First-principles data

[finite-field PBEsol] alpha-cristobalite SiO₂ (101) surface carrying 4.9 × 10¹⁴ single silanols/cm², those unreacted O-H bonds that were held in place (4 per cell) around the step Ge-O-H* + Hf(NMe2)4 → Ge-O-Hf(NMe2)3* + HNMe2 (earlier: GeCl4 binds at O-H and loses Cl as HCl, then H2O replaces the grafted group's Cl with OH, releasing HCl (three times)), slab model with a cell area of 1.6 nm² (remark: not checked against measurements; each bond is taken as a local mode): total stretching-mode intensity IIR before the reaction step (surface-normal field) = 33 km/mol
[transition-state theory on r²SCAN+rVV10] single Ru atom adsorbed at the B step edge (triangular microfacet) of Ag(111) (remark: this method missed its lab check on barriers; the adatom is metastable, as it's lower once it enters or rearranges the surface; only a scale, as the barrier is under 3 kT): intralayer hop rate per path on the terrace, 25 °C = 7e+11 s⁻¹, intralayer hop rate per path on the terrace, 100 °C = 8.4e+11 s⁻¹, intralayer hop rate per path on the terrace, 250 °C = 1e+12 s⁻¹, intralayer hop rate per path on the terrace, 400 °C = 1.1e+12 s⁻¹
[rev-vdW-DF2//r²SCAN+rVV10] (110) CuCl surface, reaction Cu* + Cl* + CH4(g) → Cu(CH3)* + HCl(g) at a top Cu atom (originally bonded to 3 Cl), in-plane supercell area: 1.60 nm2 (remark: not checked against measurements; the whole slab distorted, so it may not be the real surface): ΔE of ligand uptake = 1.73 eV
[DFT-r2SCAN] amorphous In-Ga-Zn-O (In:Ga:Zn = 5:1:3), O atom (bonded to 4 In at 2.06 to 2.36 Å), non-defective cell, melt-quench realization 6 (remark: such values missed their lab check; a learned potential made the glass): ¹⁷O quadrupole coupling C_Q (eQV_zz/h) = 1.55 MHz, ηQ = 0.80
[HSE06 on r²SCAN geometries] amorphous In-Ga-Zn-O (In:Ga:Zn = 10:1:1), O atom (bonded to 2 In and 1 Ga; 3.87 Å from the defect) at an O vacancy (charge +2; the missing O was bonded to 4 In; nearest metals In at 2.2 Å, In at 2.4 Å, In at 2.7 Å, In at 2.8 Å and In at 3.5 Å) (remark: such values missed their lab check; a learned potential made the glass): ¹⁷O quadrupole coupling C_Q (eQV_zz/h) = -3.15 MHz
[DD-r²SCAN] beta-gallia [C2/m], Li_Ga–Ca_Ga complex, lowest formation energy configuration for each q (remark: not checked against measurements): ε(−/2−) − Ev = 2.61 eV, pressure derivative of the (-1/-2) level position above the valence-band maximum = 13 meV/GPa, d[EC − ε(-1/-2)]/dP = 32 meV/GPa
[rev-vdW-DF2] the reaction cyclo[C(CH3)(NCH3)N(CH3)SiH]* → SiHN(C(CH3)(NCH3))(CH3)* on Ni(111) (remark: this method missed its lab check): ETS − EIS, with the adsorbed reactant as initial state = 0.26 eV
[DFT-r2SCAN] non-crystalline InGaZnO₄ formed by cooling at 3 kelvin per picosecond, O atom (bonded to 1 In and 3 Zn; 2.57 Å from the defect) at an O vacancy (charge +2; the missing O was bonded to 2 In, 1 Ga and 1 Zn; nearest metals Zn at 2.3 Å, Ga at 2.3 Å, In at 2.4 Å, In at 2.4 Å and Zn at 3.7 Å) (remark: not checked against measurements; a learned potential made the glass; without the cell's charged background, about 0.2 eV higher per unit of positive charge; with the core hole its sign may differ): O 1s BE shift (initial state only) vs. mean O BE of the defect-free film = 0.21 eV, initial-state O 1s core-level binding energy shift relative to the same atom in the defect-free structure = 0.46 eV
[LAK on r²SCAN geometries] amorphous In-Ga mixed oxide with a molar In-to-Ga ratio of 3:1, O atom (bonded to 3 In and 1 Ga; 2.52 Å from the defect) at an O vacancy holding one H (charge -1; as H on metal; the missing O was bonded to 3 In and 1 Ga; nearest metals Ga at 1.7 Å, In at 1.9 Å, In at 2.4 Å, In at 2.5 Å and In at 3.6 Å) (remark: such values missed their lab check; a learned potential made the glass; it may ionize in a larger cell; metals trap two of the electrons, and in HSE06 such forms are almost never as stable as charge +1; the sign means little, as η is near 1): ¹⁷O quadrupole coupling C_Q (eQV_zz/h) = -2.99 MHz
[PBEsol ΔSCF on r²SCAN+rVV10 geometries] β-Si3N4(0001) with 6.0 OH and 6.0 NH per nm², Cl atom (bonded to Al; accepting an H bond from O; one of 3 alike) of intact adsorbed AlCl3, coverage 0.67 per nm² (remark: not checked against measurements; the surface is metastable, as it has a lower form; a bond of the surface opens): Cl 2p3/2 binding energy shift relative to Cl bonded to Al in gas-phase AlCl₃ = -1.75 eV
[DFT-r2SCAN] amorphous Ga-Zn mixed oxide with a molar Ga-to-Zn ratio of 1:5, Zn atom (bonded to 4 O; 3.60 Å from the defect) at an O vacancy (charge 0; the missing O was bonded to 1 Ga and 3 Zn; nearest metals Zn at 1.5 Å, Zn at 1.6 Å, Zn at 1.6 Å, Ga at 2.6 Å and Zn at 3.2 Å) (remark: not checked against measurements; a learned potential made the glass; with the core hole its sign may differ): Zn 1s BE shift (initial state only) vs. mean Zn BE of the defect-free film = -0.45 eV, initial-state Zn 1s core-level binding energy shift relative to the same atom in the defect-free structure = -0.17 eV
[DFT-HSE06] zinc-blende gallium(III) antimonide [F4̄3m], Cr_Ga, lowest formation energy configuration for each q (remark: not checked against measurements): E_f(strained) − E_f(unstrained) for q = -1 at EF = E_VBM, hydrostatic ΔV/V0 = -1.5% = 18 meV, E_f(strained) − E_f(unstrained) for q = -1 at EF = E_VBM, hydrostatic ΔV/V0 = +1.5% = -19 meV, ΔEf at -2% biaxial strain in the (001) plane, lowest-energy defect orientation, q = -1, EF = E_VBM = -129 meV, ΔEf at +2% biaxial strain in the (001) plane, lowest-energy defect orientation, q = -1, EF = E_VBM = -292 meV, ΔE_form (-1% strain, uniaxial stress ∥ [110], q = -1, EF at VBM, most stable orientation) = -77 meV, ΔE_form (+1% strain, uniaxial stress ∥ [110], q = -1, EF at VBM, most stable orientation) = -71 meV
[TASK on r²SCAN geometries] CdTe (F-43m) with As on 6.25% of the Te sites (9.0×10²⁰ cm⁻³), periodic array of neutral dopants, at the undoped r2SCAN+rVV10 lattice, no spin-orbit coupling (remark: not checked against measurements): Fermi energy measured down from the top of the valence band in the dopant-free host with as many holes and a uniform neutralizing background = 0.198 eV
[DFT-r2SCAN] AlNTi₂ [P6₃/mmc], interstitial Au (Auᵢ) diffusion: μ(Au) at the transition state = 0 μB, transition-state relaxation volume = 16.3 Å³, minimum Au-Al distance at the transition state = 2.31 Å, minimum Au-Ti distance at the transition state = 2.68 Å
[DFT-r2SCAN] zirconium monocarbide [Fm3̄m], vacancy-mediated Sn diffusion, substitutional on the C site, paired with a C vacancy, chemical potentials limited by the elemental phases or spontaneous vacancy formation, competing compounds neglected (remark: this method missed its lab check; diffusion in real samples may be far faster): activation energy of diffusion with equilibrium vacancies, Zr-rich = 3.00 eV, activation energy of diffusion with equilibrium vacancies, C-rich = 4.15 eV
[DFT-PBEsol] Si(100)-(2×1), with one H on each dimer atom, band of the bend of SiH bonded to three Si (6 modes per cell) at the reacting site before the step Si-H* + Hf(NEt2)4 → Si-Hf(NEt2)3* + HNEt2, 1.2 nm² cell: intensity-weighted band centre (harmonic) = 585 cm⁻¹
[CCSD(T) with measured sublimation enthalpies] the reaction Rh(hfac)(CO)2(g) + 3/8 Al(CH3)3(g) → Rh(s) + 3/8 Al(hfac)(CH3)2(g) + 1/2 Hhfac(g) + 3/8 CH2CF2(g) + 9/4 CO(g), Hhfac: hexafluoroacetylacetone (enol), hfac: hexafluoroacetylacetonate: enthalpy change of the reaction at 298 K = 0.23 eV
[DFT-PBEsol] sphalerite-type AlN with Li and Hf occupying 8.33% and 16.7% of the cation sublattice, respectively, zero pressure, one Al₃₆Hf₈Li₄N₄₈ SQS (remark: not checked against measurements): energy referenced to the wurtzite polymorph = 117.7 meV per formula unit
[ωB97M-V/SMD//B3LYP-D4] aqueous reaction Ti(OSiH₃)₂(OH)-OSiH₃ + HCl (Ti–O cleavage, Ti silicate cluster model), extra explicit H2O: 3, etchant: 1 mol/L, preassociated, pathway: metal binds incoming ligand first (remark: this method missed its lab check; includes the metal's uptake of water; the metal may hold too few waters; forms with a further bridge, which can be much lower, were left out): electronic energy of the pre-reaction complex with respect to the separated reactants = -102.5 kJ mol⁻¹, electronic energy of the first transition state (Ti-Cl bond formation) relative to the separated reactants = -47.7 kJ mol⁻¹, ΔE_elec (separated reactants → INT, bond intact, new metal-bound group other than H2O) = -77.9 kJ mol⁻¹, electronic energy of the second transition state (Ti–O bond breaking) with respect to the isolated reactants = -46.6 kJ mol⁻¹, electronic energy of the post-reactive complex measured from the reactants at infinite separation = -71.2 kJ mol⁻¹
[DFT-PBEsol] Zr diffusion along the Σ7 (21-30)[0001] symmetric tilt grain boundary in hcp Ru (remark: the same calculation in r2SCAN missed its lab check): excess energy of Zr on a substitutional site over the most favorable Zr configuration there = 0.00 eV, excess energy of the Zr_Ru–V_Ru defect complex over the most favorable Zr state there = 1.19 eV, ΔE of the Zr interstitial or interstitialcy vs. the most stable Zr configuration there = 0.99 eV
[PBEsol on r²SCAN geometries] iridium monosilicide [Pnma], Feᵢ (remark: not checked against measurements): E_sol(Fe) vs. bulk Fe = 1.19 eV
[rev-vdW-DF2] atomic oxygen adsorbed on the aluminum-terminated (100) surface of NiAl, O areal density 1.5 nm⁻², minimum-energy site (remark: this method missed its lab check on pure metals; the clean slab may be magnetic): reaction energy for H₂O(g) → O(ads) + H₂(g) (negative if exothermic) = -1.90 eV
[r²SCAN on r²SCAN+rVV10 geometries] amorphous SiOₓ with x = 1.5 (modelled as Si44O66), reaction Si-Si + HCl → Si-Cl + H-Si of one molecule with one Si-Si bond, at one 2.38 Å bond picked for a low transition state, with the attacked Si bonded to 3 O and 1 Si, and the leaving Si to 2 O and 2 Si at angles of 108°, 108° and 115° to the bond (remark: barely checked against measurements; the glass is a bond-switching model; other bonds change too; probably about 0.2 eV too low, to judge by coupled cluster on molecules; the highest of 2 saddles): transition state energy ETS (referenced to the free gas and pristine glass) = 1.02 eV, reaction barrier measured from the molecule's most stable state beside the bond = 1.16 eV
[DFT-r2SCAN] TiB2 [P6/mmm], AlB2-type structure, in tension along [2-1-10], other stresses relaxed: dilatation at 15% applied strain in tension = 11.7 %, dilatation at 17.5% applied strain in tension = 13.7 %